DFT (r2SCAN) run on Mg2Pd3AgCd2 (P4/mmm) finished: formation energy per atom = -0.49 eV atom⁻¹
DFT-PBE run on VZn2 (P6/mmm) finished: formation energy per atom = 0.04 eV atom⁻¹